Calculated properties

1. MnMoNbZr₃Ge₃ (Imm2): r²SCAN formation energy -0.69 eV per atom
2. Sr₆Ge₂OS (P2₁/c): HSEsol formation energy -1.35 eV per atom
3. Na5Au3Hf4O12 (Cmcm): r²SCAN formation energy -2.48 eV per atom
4. ordered Sn₀.₇₅Ge₀.₂₅S₂ (P-4): r2SCAN+rVV10 formation energy -0.41 eV per atom
5. Cs3TlPb4O6 (P21/m): HSE formation energy -1.10 eV per atom
6. Li4Ba2CaSi2N6 (C2/m): r²SCAN formation energy -1.00 eV per atom
7. BaSrTh2Sc4Pt2Ge2N2 (Pmma): r²SCAN formation energy -1.22 eV per atom
8. HfHgCuNaO₄ (Pbcm): HSE formation energy -1.86 eV per atom
9. Sn₃Zr₂Hf₄N₄ (P-6m2), NSP calculation: r²SCAN formation energy -1.24 eV per atom
10. TiSn2O4 (P42/mbc): r²SCAN formation energy -2.20 eV per atom
11. AlPt₈ (P-31m): r²SCAN formation energy -0.32 eV per atom
12. Tm2V2O7 (Fd-3m): r2SCAN+U formation energy -3.26 eV per atom
13. Hf₂LuCsO₆ (R-3): r²SCAN formation energy -3.43 eV per atom
14. Ca3MgTe2Se2 (Pmm2): r²SCAN formation energy -1.85 eV per atom
15. Nb₁₄Pt₂N₁₃ (R-3m): r²SCAN formation energy -1.23 eV per atom
16. Al₃CoNb₂ (P4/mmm): r²SCAN formation energy -0.43 eV per atom
17. RbCu2NbSe2S2 (P-4): r2SCAN+rVV10 formation energy -0.89 eV per atom
18. Ca₂OSe (Pmmm): HSEsol formation energy -2.62 eV per atom
19. BiAsO₄ (P2₁/m): r2SCAN+rVV10 formation energy -1.47 eV per atom; vs lab value: BiAsO4 (phase not stated): formation enthalpy = -795.21 kJ/mol (298.15 K)
20. B₃AsO₆ (C2): r2SCAN+rVV10 formation energy -2.25 eV per atom
21. SrNa₂TeI₂ (P4/nmm): r2SCAN+rVV10 formation energy -1.65 eV per atom
22. LaLi₃As₂ (P-3m1): r²SCAN formation energy -1.18 eV per atom
23. Li₄GeTeSe₃ (Pmn2₁): r2SCAN+rVV10 formation energy -1.00 eV per atom
24. Al₂In₄Si₃O₁₁ (P2₁2₁2): HSE formation energy -2.25 eV per atom